Computed values

With r2SCAN+U+rVV10, we obtain for C₇H₁₃FeNO₉ (P1̄, No. 2) a Vzz(N) of -7.70 ×10²¹ V/m², a N quadrupolar asymmetry parameter ηQ of 0.20, an unsigned quadrupole coupling constant (QCC) of N of 3.81 MHz and a highest-frequency N NQR line of 3.04 MHz. Calculations on Ca4PdZn3 (Pmm2) with r2SCAN meta-GGA yield a Vzz(Pd) of -4.79 ×10²¹ V/m², a Pd quadrupolar asymmetry parameter ηQ of 0.79, an unsigned quadrupole coupling constant (QCC) of Pd of 76.4 MHz and a highest-frequency Pd NQR line of 20.9 MHz. Calculations on In3 La3 Zn2 (Immm, No. 71) with r2SCAN meta-GGA yield a Vzz(Zn) of 1.76 ×10²¹ V/m², a Zn quadrupolar asymmetry parameter ηQ of 0.23, an unsigned quadrupole coupling constant (QCC) of Zn of 5.18 MHz and a highest-frequency Zn NQR line of 1.54 MHz. With r2SCAN meta-GGA, we obtain for YScNi2Zn (Imm2) a Vzz(Y) of 4.09 ×10²¹ V/m², an Y quadrupolar asymmetry parameter ηQ of 0.14, a Vzz(Sc) of -1.59 ×10²¹ V/m², a Sc quadrupolar asymmetry parameter ηQ of 0.85, an unsigned quadrupole coupling constant (QCC) of Sc of 8.43 MHz and a highest-frequency Sc NQR line of 1.67 MHz. Calculations on BeCdSi2P4 (I-4) with r2SCAN meta-GGA yield a Vzz(P) of -5.63 ×10²¹ V/m² and a P quadrupolar asymmetry parameter ηQ of 0.98. With r2SCAN meta-GGA, we obtain for C6 Cl1 La2 N6 O6 Rb1 (P6₃/m, No. 176) a Vzz(Rb) of -7.58 ×10²¹ V/m², a Rb quadrupolar asymmetry parameter ηQ of 0.00, an unsigned quadrupole coupling constant (QCC) of Rb of 24.5 MHz, a highest-frequency Rb NQR line of 12.2 MHz, a Vzz(La) of 3.51 ×10²¹ V/m² and a La quadrupolar asymmetry parameter ηQ of 0.00. Calculations on F2 O1 Tl4 (I4̄2m, No. 121) with r2SCAN+rVV10 yield a Vzz(Tl) of -33.4 ×10²¹ V/m², a Tl quadrupolar asymmetry parameter ηQ of 0.39, a Vzz(O) of -3.14 ×10²¹ V/m², an O quadrupolar asymmetry parameter ηQ of 0.00, an unsigned quadrupole coupling constant (QCC) of O of 1.94 MHz and a highest-frequency O NQR line of 0.583 MHz. With r2SCAN+rVV10, we obtain for Ac1 F1 Te1 (P6₃/mmc, No. 194) a Vzz(Ac) of 23.4 ×10²¹ V/m², an Ac quadrupolar asymmetry parameter ηQ of 0.00, a Vzz(Te) of 8.56 ×10²¹ V/m², a Te quadrupolar asymmetry parameter ηQ of 0.00, a Vzz(F) of -4.72 ×10²¹ V/m² and a F quadrupolar asymmetry parameter ηQ of 0.00.